DFT results

According to r2SCAN+rVV10, BiSb2Se5 [P-3m1] has an energy of formation of -0.29 eV per atom.
According to r2SCAN+rVV10, O$_5$SbY$_2$ [P$\bar{1}$] has an energy of formation of -3.09 eV per atom.